DFT results

Within BEEF-vdW, a sheet of GaTeSiAs (two layers, turned 180°, Te over As) (remark: doubtful) is found to have an electron affinity of 4.83 eV. Within HSE06 hybrid DFT, Nb2SnSiAs2 in #115 (periodic 1/1 multilayer) is found to have a density of states within about 0.4 eV of the Fermi level of 0.210 states/eV per atom. TiPtIn in #194 was studied in PBEsol+DMFT, where its largest lasting moment of a d shell in the paramagnet equals 0.314 μB, its largest instantaneous moment of a d shell equals 1.662 μB and its mass enhancement of the quasiparticles equals 1.259. Within rev-vdW-DF2, RbTlF2 in #51 (periodic 4/4 multilayer) is found to have a formation energy of -2.23 eV/atom.